DFT results

With GGA-PBE, we obtain for orthorhombic CsPbCl3 in Pnma a net moment of 0.00 μB/atom. With GGA-PBE, we obtain for CaNH in P21/m a theoretical least direct gap of 2.13 eV. Calculations on Cs2O4U in No. 139 with r²SCAN yield a volume of 20.7 Å³/atom. Calculations on Dy2S2Te in No. 71 with r²SCAN yield a volume of 30.1 Å³/atom.